With HSE, we obtain for the (11-20) surface plane of C2 S1 Si1 Ti4 (P-6m2) (4.6 Å thick film) (remark: doubtful: it includes the strain energy of another functional's geometry) a surface energy σ of 2.41 J/m^2.
Calculations on the (11-20) surface plane of Al1 C2 Nb4 Si1 (P-6m2) (7.8 Å thick film) with HSE yield a near-Fermi-level density of states (DOS, window half-width ≈ 0.2 eV) of 0.432 states/eV per atom.
With r²SCAN, we obtain for the neutral In_Y defect in In1 N4 Sc2 Y1 (P2/m) (32-atom simulation cell) an average nearest-neighbor outward relaxation at the defect site of -0.017 angstrom and a max. displacement of host atoms of 0.047 angstrom.
With PBEsol+D3(BJ), we obtain for the neutral Se_Sn defect (next to 5 S and 1 Se) in a sheet of S4 Se2 Sn3 (27-atom simulation cell) an E_vac − E_CBM of 5.07 eV.
With GGA-PBEsol, we obtain for a (100) film of BaCoSi2 (about 10 Å thick (on the ordered crystal's own axes), with Ca for the outermost Ba) a ⟨dNN⟩ of 2.493 angstrom, a vertical distance between the top and bottom atoms of 7.786 angstrom and a dNN between a substituted site and the rest of the film of 3.038 angstrom.
With GGA-PBEsol, we obtain for Mo1 Ru1 V1 (P4/nmm) a frequency of the lowest Γ-point optical mode (negative values denote imaginary frequencies) of 95.08 cm-1.
With PET-MAD-S 1.6 (machine-learned potential), we obtain for Cd6 S1 Se4 Te1 (C2) (remark: without LO-TO splitting) a highest Γ-point phonon frequency of 249 cm-1.
With r²SCAN, we obtain for the (100) surface plane of Ce1 Os1 Si3 (I4mm) (6.2 Å thick film) a ⟨dNN⟩ of 2.491 angstrom, a slab thickness between the outermost nuclei of 4.281 angstrom and a min. internuclear distance of 2.286 angstrom.
Calculations on the (100) surface of Y2GaSi2 (Immm) (4.0 Å film) with HSE yield an E_vac − EF of 3.34 eV.
Calculations on ordered ZnS0.75Te0.25 (I-42m) with PBEsol+D3(BJ)+U yield an effective mass of electrons of 0.18 m_e.
With HSE, we obtain for the (0001) surface plane of Pt3 V1 (P63/mmc) (6.7 Å thick film) a computed energy gap of 0.00 eV.
Calculations on the Ga_Al defect in Al1 Co1 Cu1 Ni1 (F-43m) (1 out of 8) with TM yield a near-Fermi-level density of states (DOS, window half-width ≈ 0.4 eV) of 0.900 states/eV per atom.
With PBEsol+DMFT, we obtain for the (110) surface of Y2V2O7 (C2/m) (5.3 Å film) a max. long-lived d moment (PM state) of 0.813 Bohr magnetons and a max. d-shell μ_inst of 1.599 Bohr magnetons.
With GGA-PBEsol, we obtain for the Pd_Mg defect in Ge1 Mg1 P2 (I-42d) (1 out of 8) an energy of substitution of 1.10 eV.
Calculations on Zr2GeSiO8 (C2) with HSE06@PBE yield a computed energy gap of 6.35 eV.
Calculations on the (10-10) surface plane of Ga3 Ru1 Sr2 (P63/mmc) (14.9 Å thick film) with r²SCAN yield a near-Fermi-level density of states (DOS, window half-width ≈ 0.2 eV) of 0.558 states/eV per atom.